Q: What does r2SCAN+rVV10 give for ScRbCs₂Cl₆ (Fm3̄m, No. 225)?
A: The ⟨q_Bader⟩(Cs) is 0.90 e, the ⟨q_Bader⟩(Rb) is 0.84 e, the ⟨q_Bader⟩(Sc) is 2.02 e and the ⟨q_Bader⟩(Cl) is -0.78 e.

Task: estimate the DFT (r2SCAN) result for Y₂Si (Pnma, No. 62).
Answer: ⟨q_Bader⟩(Y) 1.28 e and ⟨q_Bader⟩(Si) -2.56 e

Q: What does DFT (r2SCAN) give for Y₂As₄O₉ (P1̄, No. 2)?
A: The ⟨q_Bader⟩(Y) is 2.32 e, the ⟨q_Bader⟩(As) is 1.77 e and the ⟨q_Bader⟩(O) is -1.30 e.

Q: What does DFT (r2SCAN) give for Pt₃SrSi (C2/m, No. 12)?
A: The ⟨q_Bader⟩(Sr) is 1.41 e, the ⟨q_Bader⟩(Pt) is -0.94 e and the ⟨q_Bader⟩(Si) is 1.43 e.

Q: What does DFT (r2SCAN) give for Pt₂Y₂S₇ (Fd3̄m, No. 227)?
A: The ⟨q_Bader⟩(Y) is 2.05 e, the ⟨q_Bader⟩(Pt) is 0.55 e and the ⟨q_Bader⟩(S) is -0.74 e.

Q: What does DFT (r2SCAN) give for TlInSiF6 (P3m1)?
A: The ⟨q_Bader⟩(Tl) is 0.91 e, the ⟨q_Bader⟩(In) is 0.97 e, the ⟨q_Bader⟩(Si) is 3.41 e and the ⟨q_Bader⟩(F) is -0.88 e.

Q: What does DFT (r2SCAN) give for SrY2MnN4 (Cmcm)?
A: The ⟨q_Bader⟩(Sr) is 1.49 e, the ⟨q_Bader⟩(Y) is 1.98 e, the ⟨q_Bader⟩(Mn) is 1.39 e and the ⟨q_Bader⟩(N) is -1.71 e.

Task: estimate the DFT (r2SCAN) result for Cs₂PbN₂O₆Cl₂ (I4₁/amd, No. 141).
Answer: ⟨q_Bader⟩(Cs) 0.91 e, ⟨q_Bader⟩(Pb) 1.41 e, ⟨q_Bader⟩(N) 0.89 e, ⟨q_Bader⟩(Cl) -0.73 e and ⟨q_Bader⟩(O) -0.59 e

Task: estimate the DFT (r2SCAN) result for La8ZnIn2 (C2/m).
Answer: ⟨q_Bader⟩(La) 0.65 e, ⟨q_Bader⟩(Zn) -1.68 e and ⟨q_Bader⟩(In) -1.77 e

Task: estimate the DFT (r2SCAN) result for GaIn₂Co₂Sc₅ (P4/mbm, No. 127).
Answer: ⟨q_Bader⟩(Sc) 1.39 e, ⟨q_Bader⟩(Co) -1.70 e, ⟨q_Bader⟩(In) -0.84 e and ⟨q_Bader⟩(Ga) -1.87 e

Task: estimate the DFT (r2SCAN) result for Ba₂LiB₅O₁₀ (P2₁/m, No. 11).
Answer: ⟨q_Bader⟩(Li) 0.90 e, ⟨q_Bader⟩(Ba) 1.67 e, ⟨q_Bader⟩(B) 2.42 e and ⟨q_Bader⟩(O) -1.63 e

Q: What does DFT (r2SCAN) give for RbAgH2 (I-42d)?
A: The ⟨q_Bader⟩(Rb) is 0.78 e, the ⟨q_Bader⟩(Ag) is 0.02 e and the ⟨q_Bader⟩(H) is -0.40 e.

Task: estimate the DFT (r2SCAN) result for VPd8Al2 (C2/m).
Answer: ⟨q_Bader⟩(V) 1.27 e, ⟨q_Bader⟩(Pd) -0.64 e and ⟨q_Bader⟩(Al) 1.93 e

Task: estimate the DFT (r2SCAN) result for PtTa₆Sb (Pm3̄, No. 200).
Answer: ⟨q_Bader⟩(Ta) 0.54 e, ⟨q_Bader⟩(Pt) -2.04 e and ⟨q_Bader⟩(Sb) -1.17 e

Task: estimate the DFT (r2SCAN) result for CaPd2Zn10 (Fmmm).
Answer: ⟨q_Bader⟩(Ca) 1.40 e, ⟨q_Bader⟩(Pd) -0.69 e and ⟨q_Bader⟩(Zn) 0.00 e

Q: What does DFT (r2SCAN) give for A15 Nb₃Ge (Pm3̄n, No. 223)?
A: The ⟨q_Bader⟩(Nb) is 0.39 e and the ⟨q_Bader⟩(Ge) is -1.17 e.

Task: estimate the r2SCAN+rVV10 result for RbBi3S5 (Pnma).
Answer: ⟨q_Bader⟩(Rb) 0.83 e, ⟨q_Bader⟩(Bi) 1.35 e and ⟨q_Bader⟩(S) -0.98 e

Task: estimate the DFT (r2SCAN) result for Al₃Sc₄Ge (Pmm2, No. 25).
Answer: ⟨q_Bader⟩(Sc) 1.44 e, ⟨q_Bader⟩(Al) -1.13 e and ⟨q_Bader⟩(Ge) -2.35 e

Task: estimate the DFT (r2SCAN) result for Ta5Mn24 (I-43m).
Answer: ⟨q_Bader⟩(Ta) 0.57 e and ⟨q_Bader⟩(Mn) -0.12 e

Q: What does r2SCAN+rVV10 give for ordered BaTe₀.₇₅S₀.₂₅ (P2/c, No. 13)?
A: The ⟨q_Bader⟩(Ba) is 1.42 e, the ⟨q_Bader⟩(Te) is -1.40 e and the ⟨q_Bader⟩(S) is -1.49 e.

Q: What does DFT (r2SCAN) give for Fe₂Mn (C2/m, No. 12)?
A: The ⟨q_Bader⟩(Mn) is 0.22 e and the ⟨q_Bader⟩(Fe) is -0.11 e.

Task: estimate the DFT (r2SCAN) result for Au₁₂Ba (I4/mmm, No. 139).
Answer: ⟨q_Bader⟩(Ba) 1.42 e and ⟨q_Bader⟩(Au) -0.12 e

Q: What does DFT (r2SCAN) give for GaPtBa (P2₁3, No. 198)?
A: The ⟨q_Bader⟩(Ba) is 1.28 e, the ⟨q_Bader⟩(Pt) is -1.47 e and the ⟨q_Bader⟩(Ga) is 0.19 e.

Q: What does r2SCAN+U give for NpCa₂RbBr₈ (P2/m, No. 10)?
A: The ⟨q_Bader⟩(Rb) is 0.84 e, the ⟨q_Bader⟩(Ca) is 1.59 e, the ⟨q_Bader⟩(Np) is 2.02 e and the ⟨q_Bader⟩(Br) is -0.76 e.